compound	system	theory	remark	average first-shell distance around lanthanum [Å]	smallest first-neighbour distance around lanthanum [Å]	maximum nearest-neighbour distance of La [Å]	off-site displacement of the lanthanum atom [Å]	average nearest-neighbor distance of the replaced atom in the undoped crystal [Å]	mean linear eigenstrain of the cell [%]
heavily La-doped In2O3 (Ia-3) with 1.56% substitution on the In sublattice (4.8×10²⁰ cm⁻³)	neutral dopants in a periodic supercell, site with 6 O neighbours, lattice fixed at the undoped host's r2SCAN values, site symmetry 2	r2SCAN	not checked against measurements; another form is close in energy, and other methods may prefer it	2.363	2.291	2.424	0.04	2.189	0.192